Crystal; Symmetry; Method; Magnitude of C_Q(Zn) [MHz]; Zn NQR frequency ν_NQR (highest line) [MHz]
Rb3BaZn2F9; P-3m1; r2SCAN meta-GGA; 1.52; 0.457